Calculations on the impurity-diffusion jump of one silicon atom into a neighboring ruthenium vacancy in Ru (P63/mmc, No. 194) (2.7 Å jump with fractional vector 1, 1, 0) with PBEsol (remark: not checked against measurements) yield a saddle-point energy relative to the initial state of 0.59 eV.
Calculations on calcium on the indium site (CaIn) in ZB InAs (charge -1, no free-carrier scattering, 1e20 defects/cm³) with r²SCAN + T-matrix and Boltzmann transport (remark: this method missed its lab check on dopants that give free carriers; the defect's scattering is probably a little low; the host's gap nearly or wholly closes in this functional) yield a lattice thermal conductivity (T = 300 K, boundary mean free path Λ_b = 20 nm) of 2.62 W/m-K, a lattice thermal conductivity (T = 300 K, boundary mean free path Λ_b = 100 nm) of 4.73 W/m-K and a lattice thermal conductivity (T = 300 K, boundary mean free path Λ_b = 1000 nm) of 7.62 W/m-K.
With r²SCAN+rVV10, we obtain for polar orthorhombic (Pca21) Hf0.5Zr0.5O2 with Ca on 6.25% of the cation sites and compensating vacancies on 3.12% of the O sites ((111) film at -2% biaxial strain, one quasi-random Hf15Zr15Ca2O62 cell) an average dynamical charge of Ca, Born (transverse) of 2.56 e, an average dynamical charge of Hf, Born (transverse) of 5.18 e, an average dynamical charge of Zr, Born (transverse) of 5.27 e and an average dynamical charge of O, Born (transverse) of -2.61 e.
Calculations on the hydrogen-transfer step NH3* + Me-amd* → NH2* + HMe-amd* over Ni(111) (HMe-amd: N,N'-dimethylacetamidine, Me-amd: N,N'-dimethylacetamidinate) with optB88-vdW//rev-vdW-DF2 (remark: the same calculation in rev-vdW-DF2 missed its lab check) yield an activation barrier with respect to the separately adsorbed reactants of 0.85 eV.
Calculations on tetragonal (P42/nmc) ZrO2 doped with 6.25 at.% Ti (cation basis) (clamped to the polar phase's (111) plane at +2% biaxial strain, in its own lowest orientation, one quasi-random Zr30Ti2O64 cell) with PBEsol (remark: the same calculation in r2SCAN+rVV10 missed its lab check) yield a film energy relative to the polar orthorhombic phase (Pca2_1) film of 5.0 meV per formula unit.
With RPBE//r²SCAN+rVV10, we obtain for the removal of one surface atom as GaF3(g) on initially bare a-InGaZnO4 with 6.0 HF adsorbed per nm² (1.16 nm² cell) (remark: not checked against measurements; a rebuilt layer, which a real surface needn't reach; an upper bound; one patch of a glass that a learned potential made) an E_rem, lowest value among the sites found, any ligands sourced from the surface of 2.61 eV.
Calculations on substitutional Si on the Ni site 0.5 Å beneath the Ni/Si-terminated (111) surface of NiSi (axes b < a < c) with rev-vdW-DF2 (remark: this method missed its lab check on pure metals; a host atom moved far off its site) yield a reaction energy for substituting Si for Ni, consuming solid Si and forming ferromagnetic solid Ni of 0.88 eV and a segregation energy ΔE_seg referenced to a like site 4.0 Å beneath the surface (negative values favour this site) of -1.51 eV.
Calculations on an ordered monolayer of the carboxylic acid C7H6O2 (R-COOH → RCOO* + H*, R = phenyl, H* on a surface anion) on bare monoclinic WO3(001) with r²SCAN+rVV10 on rev-vdW-DF2 geometries (remark: not checked against measurements; a small difference, which magnifies errors; at one density or more, protons moved, so the layer isn't quite the equation's product) yield a ΔE_rxn per additional molecule for a coverage change from 1.84 to 3.69 nm⁻² (exothermic if negative) of -1.8 eV.
With DD-r²SCAN, we obtain for Te on O's site in monoclinic HfO2 (P21/c) (on the O site with 3 Hf neighbours at a mean 2.08 Å, net spin 0 μB at charge +2 and 1 μB at charge +1) (remark: it has rearranged away from the named sites; a lower electronic state was found; one charge is never the lowest (negative U); the host also self-traps holes; such barriers missed their lab check, and real ones can be far lower) a classical activation energy for hole capture at charge +1, from the CC diagram of 0.83 eV and a ΔE_b for h⁺ capture (Marcus), initial charge state +1 of 0.39 eV.
With r²SCAN molecular dynamics, we obtain for one impact of a neutral 8 eV He atom on uncovered W(100) substrate (incident along the normal, on a line that passes 1.87 Å from W at the top and 1.94 Å from W at the top, slab at 0 K, depths below the host's highest atom, negative above it) (remark: one trajectory, not a mean) an instantaneous depth of the bombarding particle 0.7 fs into the trajectory of -2.97 Å, an instantaneous depth of the bombarding particle 4 fs into the trajectory of -2.32 Å, an instantaneous depth of the bombarding particle 7.4 fs into the trajectory of -1.67 Å, an instantaneous depth of the bombarding particle 11 fs into the trajectory of -1.03 Å, an instantaneous depth of the bombarding particle 15.1 fs into the trajectory of -0.39 Å and an instantaneous depth of the bombarding particle 21.1 fs into the trajectory of 0.19 Å.
Calculations on MoCl5 adsorbed on a full inhibitor layer of 1,2-ethanedithiol (bound by ethanedithiol + NH2* → C2H5S2* + NH3; 3.4 per nm²), less one molecule per cell, on non-crystalline Si3N4 with 4.3 surface NH2 and 4.3 surface NH per square nanometer (1.16 nm² cell, gas at 10 Pa) with transition-state theory on r²SCAN+rVV10 (remark: not checked against measurements; one patch of a glass that a learned potential made; the reference layer relaxed to a lower form; the slab has a lower form; with estimated vibrations) yield a common logarithm of the fraction of sites occupied by the intact molecule at equilibrium at 400 °C, disregarding reactions of -4.0.
With CCSD(T)//ωB97X-D3(BJ), we obtain for the gas-phase DEA reaction e⁻ + SiBr → Si + Br⁻ (remark: not checked against measurements) a 0 K thermochemical threshold energy of 0.41 eV.
Calculations on gaseous Zn(SMe) (name: (methanethiolato)zinc) with ωB97X-D3(BJ) yield a R_Zn–S of 2.236 Å.
With optB88-vdW//r²SCAN+rVV10, we obtain for a full inhibitor layer of 3-hexyne (bound by hexyne → C6H9* + ½ H2) on bare (111) face of copper (1.48 nm² cell, 2.7 molecules per nm²) (remark: r2SCAN+rVV10 missed its lab check on layers' densities and losses) a mean reaction energy per molecule of -0.38 eV and a ΔE_rxn for re-adsorbing the most weakly bound molecule of -0.16 eV.
Calculations on a Zn atom (neighbours O at 1.97, 2.02, 2.12 and 2.17 Å; H at 1.71 Å; nearest metal Ga at 2.74 Å; 1.71 Å from the defect) at interstitial H (charge -1; as H on metal; nearest metals Zn at 1.7 Å, Ga at 1.8 Å, In at 2.6 Å, Ga at 3.2 Å and Zn at 3.2 Å) in amorphous phase of In-Ga-Zn-O with 3:1:2 cation stoichiometry with LAK ΔSCF on r²SCAN geometries (remark: not checked against measurements; a learned potential made the glass; usually not the lowest form at this charge; without the cell's charged background, about 0.2 eV higher per unit of positive charge) yield a Zn 2p XPS binding energy shift vs. the mean over Zn atoms in the defect-free film of -0.37 eV.
Calculations on a Ga atom (bonded to 5 O; 3.77 Å from the defect) at an O vacancy holding one H (charge -1; as H on metal; the missing O was bonded to 4 In; nearest metals Ga at 1.7 Å, In at 1.7 Å, In at 1.8 Å, In at 3.2 Å and Zn at 3.6 Å) in amorphous In-Ga-Zn oxide (In:Ga:Zn = 4:1:1) with r2SCAN (remark: not checked against measurements; a learned potential made the glass; it may ionize in a larger cell; metals trap two of the electrons, and in HSE06 such forms are almost never as stable as charge +1; without the cell's charged background, about 0.2 eV higher per unit of positive charge; with the core hole its sign may differ) yield a Ga 1s BE shift (initial state only) vs. mean Ga BE of the defect-free film of -0.02 eV and a ΔE_B(Ga 1s, initial state) with respect to the same site in the defect-free cell of 0.07 eV.